Calculated properties

We ran r2SCAN on AgCa2O10Ta3 in #119 and found that its electron DOS mass is 0.90 m₀, its effective electron mass m_n* in the direction of lowest mass is 0.30 m₀, its vertical energy gap from the conduction band edge to the next band up is 0.28 eV, its hole density-of-states effective mass is 9.03 m₀, its lowest hole effective mass in any crystal direction is 4.12 m₀ and its splitting between the top two valence bands at the VBM is 0.00 eV.
We ran r²SCAN+rVV10 on O2Pt in #166 and found that its crystallographic density D_x is 10.65 g/cm³, its energy above the convex hull of competing phases is 77 meV per atom and its E_coh per atom is 4.53 eV/atom. As measured, O2Pt (phase not stated) has a density of 10200 kg/m³ (298 K).